tetragonal GaInCu<sub>2</sub>Te<sub>4</sub> in I-4 (temperature: 300, mass of: Te, mass: 32.0) was studied in Boltzmann equation in r²SCAN+rVV10, with Te's mass set to 32, where its average lattice thermal conductivity at 300 K (BTE, r2SCAN) with the atomic mass of one element changed equals 11.47 W m-1 K-1, its lattice thermal conductivity along the most conductive direction at 300 K (BTE, r2SCAN, atomic mass of one element changed) equals 11.71 W m-1 K-1, its lowest directional κ<sub>L</sub> at 300 K (r2SCAN, phonon BTE, mass of one element altered) equals 10.99 W m-1 K-1, its r2SCAN-BTE phonon thermal conductivity anisotropy factor (highest/lowest direction) at 300 K after changing the atomic mass of one element equals 1.06, its mean phonon thermal conductivity of the isotopically pure crystal at 300 K from the Boltzmann transport equation in r2SCAN, with the mass of one element altered equals 11.62 W m-1 K-1 and its mean fractional linewidth ⟨Γ/ω⟩ at T = 300 K from the phonon BTE (r2SCAN, one element assigned a different mass) equals 0.87 %.
Within Boltzmann equation in r²SCAN, with Se's mass set to 127.6, orthorhombic Li<sub>2</sub>GeSe<sub>3</sub> in Cmc2<sub>1</sub> (temperature: 300, mass of: Se, mass: 127.6) is found to have an average lattice thermal conductivity at 300 K (BTE, r2SCAN) with the atomic mass of one element changed of 2.36 W m-1 K-1, a lattice thermal conductivity along the most conductive direction at 300 K (BTE, r2SCAN, atomic mass of one element changed) of 2.73 W m-1 K-1, a lowest directional κ<sub>L</sub> at 300 K (r2SCAN, phonon BTE, mass of one element altered) of 2.02 W m-1 K-1, a r2SCAN-BTE phonon thermal conductivity anisotropy factor (highest/lowest direction) at 300 K after changing the atomic mass of one element of 1.35, a mean phonon thermal conductivity of the isotopically pure crystal at 300 K from the Boltzmann transport equation in r2SCAN, with the mass of one element altered of 2.40 W m-1 K-1 and a mean fractional linewidth ⟨Γ/ω⟩ at T = 300 K from the phonon BTE (r2SCAN, one element assigned a different mass) of 2.70 %.
Within Boltzmann equation in r²SCAN+rVV10, with As's mass set to 45.8, BeZnGe2As4 in I-42m (temperature: 300, mass of: As, mass: 45.8) (remark: without scattering by electrons) is found to have an average lattice thermal conductivity at 300 K (BTE, r2SCAN) with the atomic mass of one element changed of 30.41 W m-1 K-1, a lattice thermal conductivity along the most conductive direction at 300 K (BTE, r2SCAN, atomic mass of one element changed) of 32.76 W m-1 K-1, a lowest directional κ<sub>L</sub> at 300 K (r2SCAN, phonon BTE, mass of one element altered) of 25.70 W m-1 K-1, a r2SCAN-BTE phonon thermal conductivity anisotropy factor (highest/lowest direction) at 300 K after changing the atomic mass of one element of 1.27, a mean phonon thermal conductivity of the isotopically pure crystal at 300 K from the Boltzmann transport equation in r2SCAN, with the mass of one element altered of 33.46 W m-1 K-1 and a κ<sub>ph</sub>,a (300 K, r2SCAN BTE, modified mass for one atomic species) of 32.76 W m-1 K-1.
tetragonal SnIn<sub>2</sub>ZnP<sub>4</sub> in I-42m (temperature: 300, mass of: In, mass: 69.7) was studied in Boltzmann equation in r²SCAN, with In's mass set to 69.7, where its average lattice thermal conductivity at 300 K (BTE, r2SCAN) with the atomic mass of one element changed equals 38.47 W m-1 K-1, its lattice thermal conductivity along the most conductive direction at 300 K (BTE, r2SCAN, atomic mass of one element changed) equals 38.92 W m-1 K-1, its lowest directional κ<sub>L</sub> at 300 K (r2SCAN, phonon BTE, mass of one element altered) equals 38.24 W m-1 K-1, its r2SCAN-BTE phonon thermal conductivity anisotropy factor (highest/lowest direction) at 300 K after changing the atomic mass of one element equals 1.02, its mean phonon thermal conductivity of the isotopically pure crystal at 300 K from the Boltzmann transport equation in r2SCAN, with the mass of one element altered equals 41.86 W m-1 K-1 and its mean fractional linewidth ⟨Γ/ω⟩ at T = 300 K from the phonon BTE (r2SCAN, one element assigned a different mass) equals 0.42 %.
Within Boltzmann equation in r²SCAN, with Ge's mass set to 28.1, Ca3GeN3 in R-3 (temperature: 300, mass of: Ge, mass: 28.1) is found to have an average lattice thermal conductivity at 300 K (BTE, r2SCAN) with the atomic mass of one element changed of 6.80 W m-1 K-1, a lattice thermal conductivity along the most conductive direction at 300 K (BTE, r2SCAN, atomic mass of one element changed) of 7.07 W m-1 K-1, a lowest directional κ<sub>L</sub> at 300 K (r2SCAN, phonon BTE, mass of one element altered) of 6.26 W m-1 K-1, a r2SCAN-BTE phonon thermal conductivity anisotropy factor (highest/lowest direction) at 300 K after changing the atomic mass of one element of 1.13, a mean phonon thermal conductivity of the isotopically pure crystal at 300 K from the Boltzmann transport equation in r2SCAN, with the mass of one element altered of 6.86 W m-1 K-1 and a mean fractional linewidth ⟨Γ/ω⟩ at T = 300 K from the phonon BTE (r2SCAN, one element assigned a different mass) of 1.56 %.
Within Boltzmann equation in r²SCAN, with Si's mass set to 72.6, FeSi-type RuSi (temperature: 300, grain: 50, mass of: Si, mass: 72.6) is found to have an average lattice thermal conductivity at 300 K (BTE, r2SCAN) with the atomic mass of one element changed of 11.23 W m-1 K-1, a lattice thermal conductivity along the most conductive direction at 300 K (BTE, r2SCAN, atomic mass of one element changed) of 11.23 W m-1 K-1, a lowest directional κ<sub>L</sub> at 300 K (r2SCAN, phonon BTE, mass of one element altered) of 11.23 W m-1 K-1, a r2SCAN-BTE phonon thermal conductivity anisotropy factor (highest/lowest direction) at 300 K after changing the atomic mass of one element of 1.00, a mean phonon thermal conductivity of the isotopically pure crystal at 300 K from the Boltzmann transport equation in r2SCAN, with the mass of one element altered of 11.73 W m-1 K-1 and a mean fractional linewidth ⟨Γ/ω⟩ at T = 300 K from the phonon BTE (r2SCAN, one element assigned a different mass) of 0.54 %.
Within Boltzmann equation in r²SCAN+rVV10, with Cd's mass set to 24.3, MgCdSi2P4 in I-4 (temperature: 300, grain: 50, mass of: Cd, mass: 24.3) is found to have an average lattice thermal conductivity at 300 K (BTE, r2SCAN) with the atomic mass of one element changed of 25.88 W m-1 K-1, a lattice thermal conductivity along the most conductive direction at 300 K (BTE, r2SCAN, atomic mass of one element changed) of 26.12 W m-1 K-1, a lowest directional κ<sub>L</sub> at 300 K (r2SCAN, phonon BTE, mass of one element altered) of 25.76 W m-1 K-1, a r2SCAN-BTE phonon thermal conductivity anisotropy factor (highest/lowest direction) at 300 K after changing the atomic mass of one element of 1.01, a mean phonon thermal conductivity of the isotopically pure crystal at 300 K from the Boltzmann transport equation in r2SCAN, with the mass of one element altered of 26.30 W m-1 K-1 and a mean fractional linewidth ⟨Γ/ω⟩ at T = 300 K from the phonon BTE (r2SCAN, one element assigned a different mass) of 0.60 %.
tetragonal ZnThAsN in P4/nmm (temperature: 300, grain: 20, mass of: N, mass: 28.0) was studied in Boltzmann equation in r²SCAN, with N's mass set to 28, where its average lattice thermal conductivity at 300 K (BTE, r2SCAN) with the atomic mass of one element changed equals 7.10 W m-1 K-1, its lattice thermal conductivity along the most conductive direction at 300 K (BTE, r2SCAN, atomic mass of one element changed) equals 9.51 W m-1 K-1, its lowest directional κ<sub>L</sub> at 300 K (r2SCAN, phonon BTE, mass of one element altered) equals 2.28 W m-1 K-1, its r2SCAN-BTE phonon thermal conductivity anisotropy factor (highest/lowest direction) at 300 K after changing the atomic mass of one element equals 4.17, its mean phonon thermal conductivity of the isotopically pure crystal at 300 K from the Boltzmann transport equation in r2SCAN, with the mass of one element altered equals 7.14 W m-1 K-1 and its mean fractional linewidth ⟨Γ/ω⟩ at T = 300 K from the phonon BTE (r2SCAN, one element assigned a different mass) equals 1.90 %.
Sn7GeO16 in Immm (temperature: 300, mass of: Ge, mass: 28.1) was studied in Boltzmann equation in r²SCAN, with Ge's mass set to 28.1, where its average lattice thermal conductivity at 300 K (BTE, r2SCAN) with the atomic mass of one element changed equals 25.38 W m-1 K-1, its lattice thermal conductivity along the most conductive direction at 300 K (BTE, r2SCAN, atomic mass of one element changed) equals 26.60 W m-1 K-1, its lowest directional κ<sub>L</sub> at 300 K (r2SCAN, phonon BTE, mass of one element altered) equals 23.86 W m-1 K-1, its r2SCAN-BTE phonon thermal conductivity anisotropy factor (highest/lowest direction) at 300 K after changing the atomic mass of one element equals 1.11, its mean phonon thermal conductivity of the isotopically pure crystal at 300 K from the Boltzmann transport equation in r2SCAN, with the mass of one element altered equals 26.41 W m-1 K-1 and its mean fractional linewidth ⟨Γ/ω⟩ at T = 300 K from the phonon BTE (r2SCAN, one element assigned a different mass) equals 0.80 %.
orthorhombic Bi<sub>2</sub>MgCaBa in Cmc2<sub>1</sub> (temperature: 300, mass of: Bi, mass: 74.9) was studied in Boltzmann equation in r²SCAN+rVV10, with Bi's mass set to 74.9, where its average lattice thermal conductivity at 300 K (BTE, r2SCAN) with the atomic mass of one element changed equals 1.85 W m-1 K-1, its lattice thermal conductivity along the most conductive direction at 300 K (BTE, r2SCAN, atomic mass of one element changed) equals 2.31 W m-1 K-1, its lowest directional κ<sub>L</sub> at 300 K (r2SCAN, phonon BTE, mass of one element altered) equals 1.53 W m-1 K-1, its r2SCAN-BTE phonon thermal conductivity anisotropy factor (highest/lowest direction) at 300 K after changing the atomic mass of one element equals 1.51, its mean phonon thermal conductivity of the isotopically pure crystal at 300 K from the Boltzmann transport equation in r2SCAN, with the mass of one element altered equals 1.86 W m-1 K-1 and its mean fractional linewidth ⟨Γ/ω⟩ at T = 300 K from the phonon BTE (r2SCAN, one element assigned a different mass) equals 1.60 %.
Within Boltzmann equation in r²SCAN, with Cd's mass set to 200.6, rhombohedral GaCdSbTe in R3m (temperature: 300, grain: 20, mass of: Cd, mass: 200.6) is found to have an average lattice thermal conductivity at 300 K (BTE, r2SCAN) with the atomic mass of one element changed of 6.21 W m-1 K-1, a lattice thermal conductivity along the most conductive direction at 300 K (BTE, r2SCAN, atomic mass of one element changed) of 6.87 W m-1 K-1, a lowest directional κ<sub>L</sub> at 300 K (r2SCAN, phonon BTE, mass of one element altered) of 4.89 W m-1 K-1, a r2SCAN-BTE phonon thermal conductivity anisotropy factor (highest/lowest direction) at 300 K after changing the atomic mass of one element of 1.41, a mean phonon thermal conductivity of the isotopically pure crystal at 300 K from the Boltzmann transport equation in r2SCAN, with the mass of one element altered of 6.33 W m-1 K-1 and a mean fractional linewidth ⟨Γ/ω⟩ at T = 300 K from the phonon BTE (r2SCAN, one element assigned a different mass) of 1.45 %.
Within Boltzmann equation in r²SCAN+rVV10, with Hg's mass set to 65.4, tetragonal CdHgMg<sub>2</sub>Se<sub>4</sub> in I-42m (temperature: 300, mass of: Hg, mass: 65.4) is found to have an average lattice thermal conductivity at 300 K (BTE, r2SCAN) with the atomic mass of one element changed of 3.18 W m-1 K-1, a lattice thermal conductivity along the most conductive direction at 300 K (BTE, r2SCAN, atomic mass of one element changed) of 3.52 W m-1 K-1, a lowest directional κ<sub>L</sub> at 300 K (r2SCAN, phonon BTE, mass of one element altered) of 2.50 W m-1 K-1, a r2SCAN-BTE phonon thermal conductivity anisotropy factor (highest/lowest direction) at 300 K after changing the atomic mass of one element of 1.40, a mean phonon thermal conductivity of the isotopically pure crystal at 300 K from the Boltzmann transport equation in r2SCAN, with the mass of one element altered of 3.23 W m-1 K-1 and a mean fractional linewidth ⟨Γ/ω⟩ at T = 300 K from the phonon BTE (r2SCAN, one element assigned a different mass) of 2.13 %.
orthorhombic ZnSiN2 in Pna21 (temperature: 300, grain: 20, mass of: Si, mass: 65.4) was studied in Boltzmann equation in r²SCAN, with Si's mass set to 65.4, where its average lattice thermal conductivity at 300 K (BTE, r2SCAN) with the atomic mass of one element changed equals 55.75 W m-1 K-1, its lattice thermal conductivity along the most conductive direction at 300 K (BTE, r2SCAN, atomic mass of one element changed) equals 61.51 W m-1 K-1, its lowest directional κ<sub>L</sub> at 300 K (r2SCAN, phonon BTE, mass of one element altered) equals 50.51 W m-1 K-1, its r2SCAN-BTE phonon thermal conductivity anisotropy factor (highest/lowest direction) at 300 K after changing the atomic mass of one element equals 1.22, its mean phonon thermal conductivity of the isotopically pure crystal at 300 K from the Boltzmann transport equation in r2SCAN, with the mass of one element altered equals 58.17 W m-1 K-1 and its mean fractional linewidth ⟨Γ/ω⟩ at T = 300 K from the phonon BTE (r2SCAN, one element assigned a different mass) equals 0.72 %.
CrAlMgO<sub>4</sub> spinel in Imma (temperature: 300, mass of: Mg, mass: 58.9) was studied in Boltzmann equation in r²SCAN, with Mg's mass set to 58.9 (remark: without scattering by spins), where its average lattice thermal conductivity at 300 K (BTE, r2SCAN) with the atomic mass of one element changed equals 37.84 W m-1 K-1, its lattice thermal conductivity along the most conductive direction at 300 K (BTE, r2SCAN, atomic mass of one element changed) equals 39.65 W m-1 K-1, its lowest directional κ<sub>L</sub> at 300 K (r2SCAN, phonon BTE, mass of one element altered) equals 34.56 W m-1 K-1, its r2SCAN-BTE phonon thermal conductivity anisotropy factor (highest/lowest direction) at 300 K after changing the atomic mass of one element equals 1.15, its mean phonon thermal conductivity of the isotopically pure crystal at 300 K from the Boltzmann transport equation in r2SCAN, with the mass of one element altered equals 39.19 W m-1 K-1 and its κ<sub>ph</sub>,a (300 K, r2SCAN BTE, modified mass for one atomic species) equals 34.56 W m-1 K-1.
Within Boltzmann equation in r²SCAN+rVV10, with Cd's mass set to 200.6, cubic CdMg<sub>3</sub>Te<sub>4</sub> in P-43m (temperature: 300, mass of: Cd, mass: 200.6) is found to have an average lattice thermal conductivity at 300 K (BTE, r2SCAN) with the atomic mass of one element changed of 4.81 W m-1 K-1, a lattice thermal conductivity along the most conductive direction at 300 K (BTE, r2SCAN, atomic mass of one element changed) of 4.81 W m-1 K-1, a lowest directional κ<sub>L</sub> at 300 K (r2SCAN, phonon BTE, mass of one element altered) of 4.81 W m-1 K-1, a r2SCAN-BTE phonon thermal conductivity anisotropy factor (highest/lowest direction) at 300 K after changing the atomic mass of one element of 1.00, a mean phonon thermal conductivity of the isotopically pure crystal at 300 K from the Boltzmann transport equation in r2SCAN, with the mass of one element altered of 4.94 W m-1 K-1 and a mean fractional linewidth ⟨Γ/ω⟩ at T = 300 K from the phonon BTE (r2SCAN, one element assigned a different mass) of 1.08 %.
Within Boltzmann equation in r²SCAN, with Al's mass set to 69, orthorhombic Al<sub>2</sub>ZnGeN<sub>4</sub> in Pmn2<sub>1</sub> (temperature: 300, mass of: Al, mass: 69.0) is found to have an average lattice thermal conductivity at 300 K (BTE, r2SCAN) with the atomic mass of one element changed of 94.31 W m-1 K-1, a lattice thermal conductivity along the most conductive direction at 300 K (BTE, r2SCAN, atomic mass of one element changed) of 99.27 W m-1 K-1, a lowest directional κ<sub>L</sub> at 300 K (r2SCAN, phonon BTE, mass of one element altered) of 91.71 W m-1 K-1, a r2SCAN-BTE phonon thermal conductivity anisotropy factor (highest/lowest direction) at 300 K after changing the atomic mass of one element of 1.08, a mean phonon thermal conductivity of the isotopically pure crystal at 300 K from the Boltzmann transport equation in r2SCAN, with the mass of one element altered of 101.25 W m-1 K-1 and a mean fractional linewidth ⟨Γ/ω⟩ at T = 300 K from the phonon BTE (r2SCAN, one element assigned a different mass) of 0.44 %.